Simulation summary

Task: estimate the rev-vdW-DF2 result for Al(CH3CH(CH3)O)(C2H5)* on Al-terminated Al3Ti(110).
Answer: shortest Al–Ti bond length between adsorbate and surface 2.71 Å, minimum Al-Al bond length between adsorbate and surface 2.82 Å, shortest O–Al bond length between adsorbate and surface 1.88 Å, Al–C bond length in the adsorbate 1.99 Å, longest carbon-carbon bond length in the adsorbate 1.54 Å and Al–O bond length in the adsorbate 1.88 Å

Q: What does rev-vdW-DF2 give for Al(CH3)Br/γ-TiAl(110) (Al-terminated)?
A: The shortest Al–Ti bond length between adsorbate and surface is 2.65 Å, the minimum Al-Al bond length between adsorbate and surface is 2.85 Å, the shortest Br–Al bond length between adsorbate and surface is 2.51 Å, the Al–Br bond length in the adsorbate is 2.65 Å, the Al–C bond length in the adsorbate is 1.98 Å and the C–H bond length in the adsorbate is 1.10 Å.